compound; system; functional; remark; result
O(2×2)/Ru(0001) surface with hcp-site O at 1/4 ML coverage; C atom (bonded to H, 2 C and Co, and to Ru of the surface) of intact adsorbed CoCp2, adsorbate coverage of 0.99 per nm²; RPBE ΔSCF on r2SCAN+rVV10 geometries; its lab check passed, but had no case like this; EB(C 1s) (EF = 0, calibrated to one experimental line) 284.90 eV
clean Rh(111) surface; "C atom (bonded to 3 H and N; one of 2 alike) of intact adsorbed SiMe3(NMe2), adsorbate coverage of 1.01 per nm²"; RPBE ΔSCF on r2SCAN+rVV10 geometries; its lab check passed, but had no case like this; EB(C 1s) (EF = 0, calibrated to one experimental line) 285.35 eV
clean (110)-oriented RuAl surface; "C atom (bonded to N and 2 C; C-N 1.35 Å, C-C 1.41 to 1.43 Å) of intact adsorbed benzotriazole, adsorbate coverage of 1.00 per nm²"; PBEsol ΔSCF on r2SCAN+rVV10 geometries; its lab check passed, but had no case like this; EB(C 1s) (EF = 0, calibrated to one experimental line) 285.53 eV
clean Mo(110) surface; "C atom (bonded to 3 H and Si; one of 3 alike) of intact adsorbed SiMe3Cl, adsorbate coverage of 0.89 per nm²"; PBEsol ΔSCF on r2SCAN+rVV10 geometries; "its lab check passed, but had no case like this; at best metastable, as a reacted form is lower"; EB(C 1s) (EF = 0, calibrated to one experimental line) 284.40 eV
α-cristobalite SiO2(101) with 4.9 single silanols per nm²; "C atom (in C2H7O2Si; bonded to 3 H and Si; one of 2 alike) of the adsorbed product of the step O-SiMe2(NMe2)* + H2O2 → O-SiMe2(OOH)* + HNMe2 (earlier: SiMe2(NMe2)2 binds at O-H and loses NMe2 as HNMe2), coverage 0.61 per nm²"; HSE06 ΔSCF on r2SCAN+rVV10 geometries; "its lab check passed, but had no case like this; the product may have lower forms"; C 1s BE (vs. E_vac of the adsorbate-free surface, one-point calibration to experiment) 290.02 eV
hydroxylated monoclinic HfO₂(-111) surface (2.3 terminal OH/nm², 2.3 bridging OH/nm²); "C atom (in C6H15O3Si; bonded to 2 H, O and C; one of 3 alike) of the adsorbed product of the step O-H* + Si(OEt)4 → O-Si(OEt)3* + EtOH, adsorbate coverage of 0.76 per nm²"; HSE06 ΔSCF on r2SCAN+rVV10 geometries; "its lab check passed, but had no case like this; the product may have lower forms"; C 1s BE (vs. E_vac of the adsorbate-free surface, one-point calibration to experiment) 291.32 eV
clean W(110) surface; "C atom (in CH3; bonded to 3 H, and to 3 W of the surface; one of 2 alike) of reacted AlMe3 (split into CH3Al (on W) and 2 × CH3 (on W)), adsorbate coverage of 0.88 per nm²"; PBEsol ΔSCF on r2SCAN+rVV10 geometries; "its lab check passed, but had no case like this; other products may be lower"; EB(C 1s) (EF = 0, calibrated to one experimental line) 284.47 eV
unpassivated silicon (100) in the p(2×2) tilted-dimer structure; "C atom (bonded to 3 H and In; one of 3 alike) of intact adsorbed InMe3, adsorbate coverage of 0.85 per nm²"; r2SCAN ΔSCF on r2SCAN+rVV10 geometries; "its lab check passed, but had no case like this; at best metastable, as a reacted form is lower"; C 1s BE (vs. E_vac of the adsorbate-free surface, one-point calibration to experiment) 287.27 eV